First-principles data

HSE06 hybrid DFT gives a F_O-Ag_Zn pair in zinc oxide (ZnO) (in its lowest form at each charge) (remark: not checked against measurements) a relaxation volume (charge 0) of 11.1 Å³, a slope of the formation energy with tensile biaxial strain in the (001) plane (charge 0) of -106 meV/%, a slope of the formation energy with tensile strain under uniaxial stress along [100] (charge 0, minimum over orientations) of -32 meV/% and a slope of the formation energy with tensile strain under uniaxial stress along [100] (charge 0, maximum over orientations) of -29 meV/%.

DD-PBE0 on HSE06 geometries predicts that a Mg_Al-C_N pair in aluminum nitride (AlN) (charge +1, spin 1/2, about C1 symmetry, nucleus: Al with 4 N at 1.87 to 1.99 Å, 3.0 Å from the atom with the most spin) (remark: this charge is never the stable one; the isotropic part lacks core polarization) has an isotropic ²⁷Al hyperfine coupling a of 25.0 MHz and an axial ²⁷Al hyperfine coupling b (A∥ = a + 2b) of 2.65 MHz.

ωB97M-V/SMD//B3LYP-D4 predicts that the aqueous oxidation of the Si-C bond of Si(OH)F2-CH3 (a cluster model of a low-k organosilicate) by peracetic acid (3 further explicit waters, etchant at 1 mol/L, multistep oxidation) (remark: this method missed its lab check; the change with temperature is unreliable; probably too high, as this functional overestimates saddles with a long O-O bond) has a Gibbs energy barrier at 80 °C (largest rise from the reactants or any minimum reached first) of 144.2 kJ/mol and a log10 of the Eyring rate per bond in s⁻¹ (80 °C, 1 mol/L of etchant) of -8.5.

RPBE on r²SCAN geometries predicts that yttrium diffusion by exchange with a vacancy in trinickel silicide (Ni3Si) (#221) (on Ni's site, paired with a vacancy of Ni) (remark: the same calculation in r2SCAN missed its lab check) has an activation energy of diffusion at a fixed vacancy concentration of 0.51 eV.

r2SCAN meta-GGA predicts that a Ni_In center in indium arsenide (InAs) (neutral, 3 unpaired electrons) has a displacement of Ni from the lattice site of 0.03 Å.

HSE06 on r²SCAN geometries predicts that a Ga atom (bonded to 4 O; 2.74 Å from the defect) at interstitial H (charge +1; as a hydroxyl; nearest metals In at 2.6 Å, In at 2.6 Å, Ga at 2.6 Å, Ga at 2.7 Å and In at 3.0 Å) in a-InGaZnO (In:Ga:Zn = 3:2:1) (remark: such values missed their lab check; a learned potential made the glass) has a quadrupole coupling C_Q of ⁷¹Ga of 9.2 MHz.

r2SCAN meta-GGA gives a B_Ge center in alpha-quartz germanium dioxide (#152) (net spin 1 μB at charge 0 and 0 μB at charge -1) a mass-weighted displacement ΔQ between the charge states (0/-1) of 5.94 amu^½ Å and a largest displacement of an atom between the charge states (0/-1) of 0.68 Å.

ωB97M-V/C-PCM//B3LYP-D4 gives HF2⁻-mediated Al–N bond scission in the AlN model cluster Al(NH2)2(NH3)-NHAl(NH2)2(NH3) in water (3 further explicit waters, etchant at 1 mol/L, a path on which the metal first binds the new group) (remark: this method missed its lab check; includes the metal's uptake of water; the metal may hold too few waters; forms with a further bridge, which can be much lower, were left out) a Gibbs energy of the reactant complex relative to the separated reactants (25 °C) of -176.9 kJ/mol, a Gibbs energy of the first transition state relative to the separated reactants (Al-F forms, 25 °C) of -142.6 kJ/mol, a Gibbs energy of the intermediate relative to the separated reactants (with the bond whole and a new group other than water on the metal, 25 °C) of -182.0 kJ/mol, a Gibbs energy of the second transition state relative to the separated reactants (Al-N breaks, 25 °C) of -137.1 kJ/mol and a Gibbs energy of the product complex relative to the separated reactants (25 °C) of -201.3 kJ/mol.

r²SCAN+rVV10 predicts that a surface O atom (bonded to Mg, and to C of the adsorbate; 2.0 Å above the adsorbate-free surface's top heavy atom) beside intact adsorbed Mo(CO)6 on clean MgO(100) slab (coverage 0.71 per nm²) (remark: a bond of the surface opens) has a bond length O-Mg of 2.10 Å and a bond length O-C (to the adsorbate) of 1.24 Å.

r²SCAN+rVV10 gives a lone Co adatom on two epitaxial Ti monolayers strained to the in-plane lattice of the underlying Ta(110) (remark: not checked against measurements; functionals disagree on its spin; the added element's arrangement is assumed) a hopping diffusion barrier in the easiest direction of 0.303 eV and a barrier for exchange with a surface atom of 0.782 eV.

harmonic transition-state theory on RPBE//rev-vdW-DF2 gives ligand loss from Al(CH3CH(CH2)CH3)2Cl* to give Al(CH3CH(CH2)CH3)Cl* and CH3CH(CH2)CH3* on aluminum/ruthenium-terminated RuAl(110) a log10 of the forward rate constant in s⁻¹ (200 °C) of 11.1, a log10 of the forward rate constant in s⁻¹ (300 °C) of 11.5, a log10 of the forward rate constant in s⁻¹ (400 °C) of 11.7, a log10 of the backward rate constant in s⁻¹ (300 °C, per site at unit coverages) of 8.4 and a log10 of the reaction probability per collision from the gas (300 °C) of -3.6.

DD-r²SCAN predicts that an As_Si-Al_Si pair in alpha-quartz silica (in its lowest form at each charge) (remark: the supercell may bias an open shell's anisotropy; not checked against measurements) has a lowest principal value of the elastic dipole (positive if it expands the crystal) (charge +1, Fermi level at the valence band top) of -0.9 eV, a middle principal value of the elastic dipole (positive if it expands the crystal) (charge +1, Fermi level at the valence band top) of -0.1 eV and a highest principal value of the elastic dipole (positive if it expands the crystal) (charge +1, Fermi level at the valence band top) of 2.7 eV.

HSE06 on r²SCAN geometries gives an O atom (bonded to 1 In and 3 Zn; 2.98 Å from the defect) at an O vacancy (charge +2; the missing O was bonded to 3 In and 1 Zn; nearest metals Zn at 1.8 Å, In at 2.5 Å, In at 2.7 Å, In at 2.7 Å and Zn at 3.0 Å) in a-InZnO (In:Zn = 1:1) (remark: such values missed their lab check; a learned potential made the glass; includes a lasting rearrangement of the glass) a quadrupole coupling C_Q of ¹⁷O of -2.87 MHz.

CCSD(T)//ωB97X-D3(BJ) gives the gas-phase ion-pair formation e⁻ + CrCpF → CrCp⁺ + F⁻ + e⁻ (remark: not checked against measurements) a thermochemical threshold energy at 0 K of 8.71 eV.

ωB97M-V with measured sublimation enthalpies gives the reaction Ni(iPr-dad)2(g) + 10 CH3CH2OH(g) → Ni(s) + 10 CH2CHOH(g) + 4 HCN(g) + 12 CH4(g) (iPr-dad: 1,4-diisopropyl-1,4-diazabutadiene) (remark: this method missed its lab check) a reaction enthalpy at 298 K of 7.63 eV.

HSE06 hybrid DFT gives a Pt_Si-In_Si pair in silicon (Si) (charge 0, spin 1/2, about Cs symmetry, nucleus: In with 3 Si at 2.54 to 2.55 Å and 1 Pt at 2.63 Å, part of the defect, 3.95 Å from the atom with the most spin) a net spin on the atom (in its Voronoi cell) of 0.011 electrons, a net s spin on the atom (in its PAW sphere) of -0.003 electrons, a net p spin on the atom (in its PAW sphere) of 0.007 electrons and a net d spin on the atom (in its PAW sphere) of 0.013 electrons.

r2SCAN meta-GGA predicts that a F_i-P_Si pair in 4H-silicon carbide (4H polytype, charge 0, Cs symmetry, atom: the defect's P, with 4 C as neighbours) (remark: further local modes may be missing) has a single-atom (Einstein) wavenumber (stiffest axis, with all other atoms held) of 516 cm-1, a single-atom (Einstein) wavenumber (middle axis, with all other atoms held) of 512 cm-1 and a single-atom (Einstein) wavenumber (softest axis, with all other atoms held) of 486 cm-1.

DD-PBE0 on HSE06 geometries gives O on As's site next to Sn on Ga's site in zinc-blende GaAs (F-43m) (charge +1, spin 1/2, about C3v symmetry, nucleus: Ga with 1 O at 2.03 Å and 3 As at 2.44 to 2.51 Å, 3.82 Å from the atom with the most spin, mean of 3 alike) (remark: this charge is never the stable one) a net spin on the atom (in its Voronoi cell) of 0.011 electrons.

LAK on r²SCAN geometries predicts that an In atom (bonded to 5 O; 4.00 Å from the defect) at an O vacancy (charge +2; the missing O was bonded to 2 In, 1 Ga and 1 Zn; nearest metals In at 2.1 Å, Zn at 2.3 Å, Ga at 2.5 Å, In at 2.7 Å and In at 3.4 Å) in a-InGaZnO (In:Ga:Zn = 4:2:3) (remark: such values missed their lab check, which had only other elements; a learned potential made the glass; the sign means little, as η is near 1) has a quadrupole coupling C_Q of ¹¹⁵In of -150 MHz.

r2SCAN meta-GGA gives an ordered alloy with selenium at a site fraction x = 1/16 on the copper sublattice of copper (Cu) (#225) (neutral Cu15Se cell of symmetry Im-3m, in tension along [110], other stresses relaxed) a volume change (at 8.8% tensile strain) of 1.5 %, a volume change (at 9.4% tensile strain) of 1.5 % and a volume change (at 10% tensile strain) of 1.5 %.

r2SCAN meta-GGA predicts that an O atom (bonded to 4 In at 2.11 to 2.28 Å) in a-InGaO (In:Ga = 3:1) (defect-free, quenched sample 6) (remark: such values missed their lab check; a learned potential made the glass) has a quadrupole coupling C_Q of ¹⁷O of -1.27 MHz and a field-gradient asymmetry η of 0.48.

r2SCAN meta-GGA gives a Zn atom (bonded to 4 O; 2.95 Å from the defect) at an O vacancy holding one H (charge +1; as H on metal; the missing O was bonded to 1 In and 2 Ga; nearest metals Ga at 1.8 Å, In at 2.3 Å, Zn at 2.8 Å, Zn at 2.8 Å and Zn at 3.1 Å) in a-InGaZnO (In:Ga:Zn = 1:2:1) (remark: such values missed their lab check; a learned potential made the glass) a quadrupole coupling C_Q of ⁶⁷Zn of 18.0 MHz and a field-gradient asymmetry η of 0.78.

r2SCAN meta-GGA gives (0001) cleavage of AuSn intermetallic (#194) (NiAs-type structure, cut between atomic planes 1.40 Å apart, with Sn outermost on one side and Au on the other) a rigid separation energy (at a rigid opening of 0.15 Å) of 0.050 J/m², a rigid separation energy (at a rigid opening of 0.3 Å) of 0.173 J/m², a rigid separation energy (at a rigid opening of 0.45 Å) of 0.331 J/m², a rigid separation energy (at a rigid opening of 0.6 Å) of 0.505 J/m², a rigid separation energy (at a rigid opening of 0.8 Å) of 0.748 J/m² and a rigid separation energy (at a rigid opening of 1.05 Å) of 1.005 J/m².

HSE06 on r²SCAN geometries predicts that C interstitial at the perfect screw (0°) dislocation in germanium (Ge) (#227) (Burgers vector 1/2⟨110⟩, line along ⟨110⟩, core structure: glide set, reconstructed with a double period, one defect per 16.1 Å of line) (remark: the same calculation in r2SCAN missed its lab check in Si; an electronic state is unsure) has a binding energy to the dislocation (positive if they attract, charge 0) of 2.44 eV.

r²SCAN ΔSCF on r²SCAN+rVV10 geometries predicts that a C atom (bonded to O and Co; one of 5 alike) of intact adsorbed dicobalt hexacarbonyl tert-butylacetylene on bare, unpassivated (-111) surface of the monoclinic polymorph of ZrO2 (coverage 0.75 per nm²) (remark: not checked against measurements; at best metastable, as a reacted form is lower) has an initial-state part of the C 1s shift (relative to C bonded to O and Co in gaseous CCTBA, a mean over 6 such atoms) of -0.20 eV.

r²SCAN+rVV10 predicts that a shorted capacitor of polar (Pca21) ZrO2 (001) between Mo(110) electrodes (8 cation planes thick, bcc Mo strained to fit the film, abrupt single-domain model, polarization counted from cubic fluorite, with 1/2 O added and 1/2 H added for each outermost cation at its top interface, polarized toward the top interface, planes counted from the interface that the polarization points away from) (remark: not checked against measurements) has a density of states at the Fermi level in cation plane 7 of 0.0044 per eV per cation and a density of states at the Fermi level in cation plane 8 of 0.064 per eV per cation.

HSE06 hybrid DFT gives a V_O-Ti_Hf pair in ferroelectric orthorhombic hafnium oxide (charge -1, spin 1/2, on the O site with 4 Hf at a mean 2.18 Å, about C1 symmetry, nucleus: Hf with 7 O at 2.03 to 2.25 Å, 3.91 Å from the atom with the most spin) (remark: the electron may be partly the host's own) a net spin on the atom (in its Voronoi cell) of 0.003 electrons and a net d spin on the atom (in its PAW sphere) of 0.003 electrons.

HSE06 hybrid DFT predicts that an Y_Hf-Ga_Hf pair in ordered Hf0.5Zr0.5O2 (#7) (polar orthorhombic phase, Hf and Zr in alternate (001) planes, charge -1, spin 1/2, about C1 symmetry, nucleus: O with 1 Ga at 1.95 Å, 1 Zr at 2.27 Å and 1 Y at 2.52 Å, with the most spin) (remark: a lower, rearranged state exists) has a principal ¹⁷O hyperfine value (smallest in size) of 55.2 MHz, a principal ¹⁷O hyperfine value (middle in size) of 56.4 MHz, a principal ¹⁷O hyperfine value (largest in size) of -261 MHz and a core-polarization part of the isotropic ¹⁷O hyperfine coupling of 91.0 MHz.

r2SCAN meta-GGA gives an excess oxygen atom in a-Ti47N33O20 (in one cell, at the highest saddle of the easiest endless path, with nearby atoms Ti 2.02, Ti 2.02, Ti 2.28 Å away, without zero-point energy) (remark: not checked against measurements; the glass itself settled at a site, which makes this unsure; a cell of the glass isn't fully settled; the settled glass's own saddles weren't calculated, which makes the barrier unsure; a most stable site has a host atom moved to another place, and a lower one may have been missed; one hop may have a higher saddle; exchange with the host's own atoms wasn't searched, and may be easier; for H in metallic glasses such barriers are mostly above the measured ones; a learned potential made the glass) an activation energy of diffusion of 2.21 eV.

TASK predicts that H-containing Pt_Si complex near the SiO2/Si(001) interface (model no. 3) (3.4 Å into the Si from interface 1) (remark: one site in one model; one charge is only metastable; not checked against measurements) has a transition level above valence band of Si (-1/-2) of 1.19 eV.

GGA-PBEsol gives 5-atom Zn nucleus on a Rh(111) substrate (lowest heaped or upright form) a shortest Zn-Zn distance within the cluster of 2.48 Å, a shortest distance to a surface Rh atom of 2.50 Å, a net Bader charge on the cluster of 1.03 e, a net Hirshfeld spin moment on the cluster of 0.0 μB and an adhesion energy against the free cluster frozen in this shape (positive if bound) of 8.82 eV.

HSE06 ΔSCF on r²SCAN geometries predicts that a metal with a share of the trapped electrons at interstitial H (charge -1; with two electrons trapped on metals) in amorphous form of In2O3 (remark: not checked against measurements; a learned potential made the glass; most sites may ionize in a larger cell; some sites aren't minima in HSE06; most sites include a lasting rearrangement of the glass; most sites are probably less stable than at charge +1) has a scatter (1σ) of the core-level In 3d binding-energy shift (over 63 sites where that is In) of 0.25 eV.